Calculated properties

r2SCAN run on Al-doped polar orthorhombic HfO₂ (Pca2₁) with Al on 6.25% of cation sites and charge-compensating vacancies on 1.56% of O sites, in-plane lattice fixed to the polar phase's (001) plane at -2% biaxial strain, most stable orientation of this phase, one Hf₃₀Al₂O₆₃ special quasirandom structure (remark: not checked against measurements) finished: energy referenced to the polar Pca21 film = -16.1 meV per formula unit
ωB97M-V/SMD//B3LYP-D4 run on third transition state in the aqueous cleavage of the Si-N bond of Si(NHSiH3)2F-NHSiH3 (a cluster model of silicon nitride) by water (helped by NH4⁺), 3 further explicit waters, etchant at 1 mol/L, associative path; at this point: 2 H transfers finished: Si–N(leaving group) Wiberg bond index = 0.80, IAO charge on the central Si atom = 1.79 e, partial charge on the leaving nitrogen from intrinsic atomic orbital analysis = -1.17 e
rev-vdW-DF2 run on FeB-type hafnium monosilicide finished: nearest-neighbor Hf-Hf distance = 3.337 Å, shortest Hf-Si interatomic distance = 2.695 Å, nearest-neighbor Si-Si distance = 2.473 Å
HSE06 run on 3R-molybdenum disulphide (R3m), interstitial nickel (remark: a lower state may be missing; less sure for a partly filled d or f shell; this method missed its lab check) finished: donor level (1+/0) above E_v = 0.52 eV, donor level (1+/0) below E_c = 0.82 eV
PBEsol run on hexagonal SiC (silicon carbide) (P6₃mc), 4H finished: unit cell dimension a = 3.080 Å, lattice parameter c = 10.082 Å
ωB97X-D3(BJ) (ωB97X-V for some structures) run on the gas-phase protolysis MoF6 + HCOOH → Mo(HCOO)F5 + HF finished: entropy of activation at 298 K and 1 bar (singlet pathway, from separated reactants) = -156.7 J/(mol K), zero-point vibrational energy contribution to the enthalpy of activation from separated reactants along the singlet path = 2.4 kJ mol⁻¹
r2SCAN run on one added water molecule (whole or as two hydroxyls) in amorphous Ga-Zn oxide (Ga:Zn = 2:1), charge 0, as two hydroxyls, with O bonded to Ga at 1.87 Å, Zn at 2.06 Å, and O bonded to Ga at 1.88 Å, Zn at 2.05 Å (remark: a learned potential made the glass) finished: wavenumber of the highest harmonic normal mode of the defect in a frozen host = 3638 cm-1, avg. Bader charge per atom of that O = -1.28 e
transition-state theory on r2SCAN+rVV10 (no better than guessing on published processes) run on Cu(111) (clean) vs. a-HfO₂ (6.7 OH nm⁻²), initial uptake of dichlorobis(cyclopentadienyl)hafnium after the inhibitor bis(dimethylamino)dimethylsilane (100 Pa; a full layer wherever it stays), partial pressure of the precursor: 10 Pa (remark: this method missed its lab check on sticking probabilities; first steps on ideal surfaces, not a film's selectivity; one patch of a glass that a learned potential made; the limits are for a further step that takes 1 s or no time; this approach missed its lab check on selectivity; uptake on Cu(111) may be too high; uptake on HfO2 is rough) finished: lower limit of log10 r_uptake(Cu(111)) − log10 r_uptake(HfO₂) at 150 °C = 13.1, lower limit of log10 r_uptake(Cu(111)) − log10 r_uptake(HfO₂) at 250 °C = 8.3, lower limit of log10 r_uptake(Cu(111)) − log10 r_uptake(HfO₂) at 350 °C = 6.6, upper estimate of log10 of the uptake rate on Cu(111) relative to HfO₂ at 150 °C = 16.3, upper estimate of log10 of the uptake rate on Cu(111) relative to HfO₂ at 250 °C = 13.6, upper estimate of log10 of the uptake rate on Cu(111) relative to HfO₂ at 350 °C = 11.6
one-shot HSE06 on r2SCAN+rVV10 orbitals and geometries run on a free-standing (101) film of 8 cation layers cut from polar orthorhombic (Pca21) Hf0.5Zr0.5O2, polar axis c, Hf and Zr in alternate planes, at -1.5% biaxial strain, bare, faces named by its polarization as cut (remark: not checked against measurements) finished: energy of the equally strained parent crystal relative to the unstrained bulk monoclinic (P21/c) phase = 84.8 meV per cation
r2SCAN ΔSCF on r2SCAN+rVV10 geometries run on amorphous Al2O3 with 7.2 OH per nm², Al atom (bonded to H and 2 C, and to O of the surface) of intact adsorbed AlHMe2, coverage 0.90 per nm² (remark: not checked against measurements; one small patch, and a learned potential made the glass; the surface is metastable, as it has a lower form; a bond of the surface opens) finished: core-level Al 2p3/2 binding-energy shift (relative to Al bonded to H and 2 C in gaseous AlHMe2) = -2.12 eV, initial-state part of the Al 2p3/2 shift (relative to Al bonded to H and 2 C in gaseous AlHMe2) = -0.88 eV, final-state (screening) part of the Al 2p3/2 shift (relative to Al bonded to H and 2 C in gaseous AlHMe2) = -1.24 eV
LAK ΔSCF on r2SCAN geometries run on amorphous InGaZnO4 of low density (5.53 g/cm³), Ga atom (neighbours O at 1.77, 1.77 and 1.80 Å; nearest metal In at 3.17 Å; 2.23 Å from the defect) at an O vacancy (charge +2; the missing O was bonded to 2 In, 1 Ga and 1 Zn; nearest metals Ga at 2.2 Å, In at 2.3 Å, In at 2.6 Å, Zn at 3.7 Å and Zn at 3.7 Å) (remark: not checked against measurements; a learned potential made the glass; includes a lasting rearrangement of the glass; without the cell's charged background, about 0.2 eV higher per unit of positive charge) finished: E_B(Ga 2p) − ⟨E_B(Ga 2p, defect-free film)⟩ = 0.91 eV
r2SCAN molecular dynamics run on H-terminated Si(100)-(2×1) (initially one H per dimer atom) with 3.4 H atoms per nm² replaced by F, recoil ejection of SiF from the surface, 8.689 eV center-of-mass recoil of SiF along the outward normal, with its Si atom 1.51 Å below the highest atom and 3 Si-Si bonds to the substrate, cell area 1.18 nm², T = 0 K, one trajectory finished: potential energy change ΔV at 8.8 fs along the trajectory = 0.97 eV, potential energy change ΔV at 19.3 fs along the trajectory = 3.01 eV, potential energy change ΔV at 29.8 fs along the trajectory = 4.62 eV, potential energy change ΔV at 44.8 fs along the trajectory = 5.45 eV, potential energy change ΔV at 61.3 fs along the trajectory = 5.69 eV, potential energy change ΔV at 79.3 fs along the trajectory = 6.30 eV
ωB97M-V//ωB97X-D3(BJ) run on the gas-phase dissociation SnH3(SMe)⁺ → SnH3 + SMe⁺ (remark: not checked against measurements) finished: reaction energy for dissociation at 0 K = 3.52 eV
RPBE//rev-vdW-DF2 run on Ru(10-11) with adsorbed CCCCHO (remark: the same calculation in rev-vdW-DF2 missed its lab check) finished: formation energy relative to CH₄(g), H₂O(g) and H₂(g) = 5.96 eV
TASK on r2SCAN geometries run on Al-doped Si (Fd-3m, 2.3×10²⁰ cm⁻³, 0.463 at.% substitutional Al), neutral dopants arranged periodically, fixed undoped r2SCAN cell, without spin-orbit interaction (remark: the same calculation in HSE06 missed its lab check) finished: optical mass m_opt of the pristine host in the rigid-band approximation (RBA) at equivalent hole doping = 0.305 m0, unscreened Drude plasma frequency of the pure host with equivalent rigid-band hole doping = 1.02 eV
scalar-relativistic PBE0 run on Ge–Pt pair (neutral atoms, isolated), lowest potential curve found, separated-atom asymptote set to zero (remark: not checked against measurements) finished: V(r = 0.35 Å) = 8594.0 eV, V(r = 0.4 Å) = 5877.6 eV, V(r = 0.45 Å) = 4147.8 eV, V(r = 0.5 Å) = 2972.8 eV, V(r = 0.6 Å) = 1554.2 eV, V(r = 0.7 Å) = 862.4 eV
HSE06 on r2SCAN geometries run on Ga-Zn-O in the amorphous phase (Ga:Zn at. ratio 1:1), O atom (bonded to 1 Ga and 2 Zn; 3.68 Å from the defect) at an O vacancy (charge +2; the missing O was bonded to 1 Ga and 2 Zn; nearest metals Ga at 1.8 Å, Zn at 2.1 Å, Zn at 2.2 Å, Ga at 3.2 Å and Zn at 3.5 Å) (remark: such values missed their lab check; a learned potential made the glass) finished: nuclear quadrupole coupling constant C_Q of ¹⁷O = 4.44 MHz
r2SCAN+rVV10 run on hydroxylated wurtzite ZnO(0001), with 5.6 bridging OH per nm², after adsorbing 1.8 HF per nm², 1.08 nm² cell (remark: a rebuilt layer, which a real surface needn't reach; the polar slab has an unscreened field) finished: highest occupied state of the slab's upper half relative to the vacuum level = -5.42 eV, lowest unoccupied state in the upper half of the slab, referenced to the vacuum level = -3.78 eV
B3LYP-D4/C-PCM run on splitting of the Zr–N bond of Zr(OH)₃-NHZr(OH)₃ (a molecular model of the oxidised surface of zirconium nitride) on reaction with HCl in water, explicit solvation by 3 extra waters, 1 molar etchant in preassociated form, bond from metal to entering group formed first (remark: this method missed its lab check; rough, as its top isn't a saddle; the metal has fewer neighbors than in many solids, so may react far more easily than its film; the metal may hold too few waters; ωB97M-V's barriers on metals are below measured ones; forms with a further bridge, which can be much lower, were left out) finished: ΔG(lower → upper point) at T = 25 °C using the barrier-determining pair from ωB97M-V = 53.4 kJ mol⁻¹
ωB97M-V//PBE0-D3(BJ) run on gas-phase reaction Sn(tBu)(NMe2)3 → SnH(NMe2)3 + Me2C=CH2 (remark: not checked against measurements) finished: ΔrH(298 K) = 88.9 kJ mol⁻¹, reaction free energy at 298 K and 1 bar = 35 kJ mol⁻¹, reaction free energy at 500 K and 1 bar = -4 kJ mol⁻¹, reaction free energy at 700 K and 1 bar = -42 kJ mol⁻¹
rev-vdW-DF2//r2SCAN+rVV10 run on amorphous Ta2O5 with 4.7 OH per nm², reaction O-H* + Ru(EtCp)2 → O-Ru(EtCp)* + EtCpH (Ru(EtCp)2 = bis(ethylcyclopentadienyl)ruthenium) at a full inhibitor layer of acetic acid (bound by AcOH + OH* → C2H3O2* + H2O; 3.9 per nm²), less one molecule per cell,, 1.27 nm² cell (remark: not checked against measurements; one patch of a glass that a learned potential made; other bonds change too; the slab has a lower form) finished: adsorbed-product state energy with respect to the isolated reactants = 0.26 eV, ΔE_r for non-interacting reactants going to non-interacting products = 1.45 eV
r2SCAN run on hcp Ru(0001) under a thin melt-quenched SiC layer, layer of 43 atoms per nm², mean of 2 samples, 101 Å² surface cell (remark: a learned potential made the layer) finished: mean Ru–C bond distance across the interface between added atoms and substrate = 2.31 Å, mean Ru–Si bond distance across the interface between added atoms and substrate = 2.46 Å
HSE06-D3(BJ)//r2SCAN+rVV10 with a ωB97M-V cluster correction run on amorphous SiO₂ with 4.1 × 10¹⁴ F atoms/cm², etch step (*O)2SiF2 + HF(g) + NH3(g) → (*O)SiF3 + *OH + NH3(g) (HF breaking the Si-O back bond, with NH3 as the proton's relay), fourfold-coordinated Si, initially 1.56/1.58 Å from its F neighbors and 1.60/1.61 Å from its O neighbors, 1.61 Å bond dissociates, 1.45 nm² simulation cell (remark: not checked against measurements; one patch of a glass that a learned potential made; one site of one small amorphous model; the surface is metastable, as it has a lower form) finished: ΣE(isolated products) − ΣE(isolated reactants) = -0.34 eV, energy change on forming the adsorbed products from the separated reactants = -1.03 eV, energy required to desorb the volatile reaction product = 0.70 eV
LAK on r2SCAN geometries run on In-Ga-O in the amorphous phase (In:Ga at. ratio 3:1), In atom (bonded to 5 O at 2.05 to 2.20 Å), pristine structure from quench run 3 (remark: such values missed their lab check, which had only other elements; a learned potential made the glass) finished: ¹¹⁵In C_Q = -254 MHz
PBE0-D3(BJ)/SMD//B3LYP-D4 run on water attack on cluster-modeled GaAs (Ga(OH)₂(H₂O)-AsH₂) with Ga-As bond rupture in aqueous solution, no further explicit waters, etchant at 1 mol/L, hydrolysis (remark: this method missed its lab check; no saddle was found, so a constrained structure stands in for it; includes the metal's uptake of water; the metal may hold too few waters) finished: Gibbs free energy of TS2 (Ga–As bond cleavage) relative to the separated reactants at 25 °C = 78.6 kJ mol⁻¹
DD-r2SCAN run on germanium-I, tantalum on a lattice site, total magnetic moment 1 μB for q = 0 and 2 μB for q = -1 finished: ΔQ (0/-1) = 0.99 amu^½ Å, largest atomic displacement between the 0 and -1 charge states = 0.03 Å
LAK + Boltzmann transport with a constant mean free path run on monoclinic In4 Sr1 (C2/m), r2SCAN-relaxed structure, b < c < a (remark: the same calculation in r2SCAN missed its lab check; the mean Hall coefficient's sign depends on the scattering that is assumed; so anisotropic that a polycrystal's value can lie far from the mean) finished: low-field ordinary Hall constant at 295 K, averaged over field directions (positive if hole-like) = -0.477 ×10⁻¹⁰ m³/C
r2SCAN ΔSCF on r2SCAN+rVV10 geometries run on pristine TiN(100), C atom (bonded to H and 2 N; C-N 1.32 to 1.34 Å) of intact adsorbed 1,2,4-triazole, adsorption density 0.86 nm⁻² (remark: not checked against measurements; a charge-transfer final state, so the main line may lie higher) finished: core-level C 1s binding-energy shift (relative to C bonded to H and 2 N in gaseous triazole, 1.32 and 1.34 Å from its heavy neighbours, after adding the adsorbate-free surface's work function) = -3.31 eV, final-state (screening) part of the C 1s shift (relative to C bonded to H and 2 N in gaseous triazole, 1.32 and 1.34 Å from its heavy neighbours, after adding the adsorbate-free surface's work function) = -3.73 eV
r2SCAN run on excess Zn atom in non-crystalline In₂O₃, +2 charge state, average over supercells (remark: a learned potential made the glass) finished: Bader charge of Zn in the initial-state minimum before the hop = 1.25 e, M_tot (initial state of migration) = 0 Bohr magnetons, distance from Zn to its nearest atom at the start of migration = 1.94 Å, elastic strain energy of the glass network at the start of migration = 2.53 eV
r2SCAN on r2SCAN+rVV10 geometries run on amorphous SiBCN with 8% H (modelled as Si28B24N54C8H10), one He atom, at one cell's lowest site, centred 3.03 Å from the nearest atom of the undisturbed glass, closest contact He to H 3.03 Å (remark: not checked against measurements; the glass is a bond-switching model) finished: energy of solution from the gas phase (negative if energetically favourable) = 0.00 eV
a collision-limit estimate on r2SCAN-D4//PBE0-D3(BJ) run on gas-phase reaction Sn(triaz)2 → Sn(triaz) + triaz, triaz: 1,3-diisopropyltriazenido (remark: not checked against measurements) finished: upper bound on log10(k∞/s⁻¹) at 200 °C = -7.0, upper bound on log10(k∞/s⁻¹) at 300 °C = -2.0, upper bound on log10(k∞/s⁻¹) at 400 °C = 1.6
HSE06 (partly with r2SCAN force constants) + T-matrix and Boltzmann transport run on α-beryllia, chlorine dopant on an oxygen site, charge state +1, free-carrier scattering neglected, directionally averaged (remark: the same calculation in r2SCAN missed its lab check on dopants that give free carriers; the defect's scattering is probably a little low) finished: lattice thermal conductivity (LTC) with 1 × 10^17 defects/cm^3 at room temperature = 382 W/(m K), phonon thermal conductivity at room temperature and a defect density of 1 × 10¹⁸ cm⁻³ = 378 W/(m K), 300 K lattice thermal conductivity at a defect density of 1E19 cm-3 = 343 W/(m K), lattice heat conductivity for 1 × 10²⁰ defects per cubic centimetre at room temperature = 206 W/(m K), lattice part of the thermal conductivity at room temperature with 1 × 10²¹ defects per cm³ = 80.5 W/(m K)